Q: What does PBEsol ΔSCF on HSE06 geometries give for an Al atom (bonded to 4 O at 1.75 to 1.79 Å; 3.2 Å from the defect's centre; 1.7 Å into the amorphous Al2O3 from the interface) at a Si dangling bond (backed by two Si and one O) with P in place of the Si (charge -1; spin moment 1 μB; 0.8 Å into the Si from the interface) in a stack of Al$_2$O$_3$ on (001) silicon (remark: atoms' shifts narrowly missed their lab check; one small model of the interface; includes a wider rearrangement of the stack; the frozen core made Al's shifts 12% off in test molecules)?
A: The initial-state part of the defect-induced Al 2p BE shift (same atom, with vs. without the defect) is -0.25 eV and the ΔE$_B$^final(Al 2p), screening term only, vs. the same atom without the defect is -0.23 eV.